Simulation summary

We ran LDA on r²SCAN+rVV10 geometries on a t-ZrO2 (101) slab in vacuum (P42/nmc, 6 cation layers) (indexed on a 3.6 × 3.6 × 5.2 Å cell, bare, doped with 1 Ti for Zr per 45 Å² cell, dopants in the outermost cation layer) (remark: the same calculation in r2SCAN+rVV10 missed its lab check) and found that its Ti segregation energy relative to the film centre (negative if favourable) is 0.107 eV per Ti.